Simulation summary

HSE06 ΔSCF on r2SCAN+rVV10 geometries gives a Cl atom (bonded to Ta; accepting 2 H bonds from O; one of 3 alike) of intact adsorbed TaCl5 on hydroxylated monoclinic ZrO₂(1̄11) surface (4.5 bridging OH/nm²) (coverage 0.75 per nm²) (remark: not checked against measurements; a bond of the surface opens) a Cl 2p3/2 chemical shift referenced to gas-phase TaCl₅, mean of 5 Cl bonded to Ta of -2.29 eV.
r2SCAN with HSE06 band edges predicts that interstitial Si in Ga3AlP4 (P-43m) (an ordered alloy, in the growth that favours it most, with chemical potentials relative to the elements of 0 eV for Si) (remark: a lower state may be missing; the guest may have taken a host atom's site; an unsure finite-size correction; not checked against measurements) has an E_f(q = +4, EF = E_VBM) of 1.37 eV.
HSE06 predicts that the Si self-interstitial in 3C-carborundum (3C polytype, charge +2, spin 1, about C3v symmetry, nucleus: C with 5 Si at 1.83 to 2.01 Å, 1.83 Å from the atom with the most spin, mean of 3 alike) (remark: the ground state is unsure; the cell is far too small for this state) has a ¹³C Fermi contact term a of 26.6 MHz, a dipolar part of the ¹³C hyperfine interaction, (A∥ − A_iso)/2 of 0.12 MHz, a Voronoi spin population of the atom of 0.017 electrons, a site-projected net spin of s character (PAW sphere) of 0.007 electrons and a Np↑ − Np↓ in the atom's PAW sphere of -0.003 electrons.
CCSD(T)//ωB97X-D3(BJ) predicts that the gas-phase ion-pair formation e⁻ + GeMe3(SMe) → GeMe3⁺ + SMe⁻ + e⁻ (remark: not checked against measurements) has a thermochemical onset at 0 K of 7.96 eV.
ωB97M-V//ωB97X-D3(BJ) gives the gas-phase ion-pair formation e⁻ + SeMe(OSiMe3) → Se(OSiMe3)⁻ + CH3⁺ + e⁻ (remark: not checked against measurements) a thermochemical onset at 0 K of 10.28 eV.
RPBE//rev-vdW-DF2 gives atomic N adsorbed on Ir(111) precovered with 1.9 (Cp) per nm² (1.61 nm² cell) (remark: the same calculation in rev-vdW-DF2 missed its lab check on clean surfaces; the layer has a lower arrangement that the search missed) an E_f (vs. NH₃(g), H₂(g)) of 0.97 eV.
LAK on r2SCAN geometries predicts that an O atom (bonded to 2 In, 1 Ga and 1 Zn at 1.87 to 2.36 Å) in amorphous In-Ga-Zn-O (In:Ga:Zn = 2:1:3) (defect-free, quenched sample 4) (remark: such values missed their lab check; a learned potential made the glass) has a ¹⁷O quadrupolar coupling constant C_Q of 2.96 MHz.
harmonic transition-state theory on RPBE//rev-vdW-DF2 gives the reaction Ru(CH3)Cp(CO)2* → Ru(cyclo[CCHCHCHCH])(CH3)(CO)2* + H* on Ru(0001) precovered with 1.9 (Cp) per nm² (1.59 nm² cell) (remark: may be too fast, as any rise to the separated fragments isn't counted; the reactant is unbound in this method, so this means little) a log10 of the forward rate coefficient in s⁻¹ at 200 °C of 8.2, a log10 of the forward rate coefficient in s⁻¹ at 300 °C of 9.0 and a log10 of the forward rate coefficient in s⁻¹ at 400 °C of 9.5.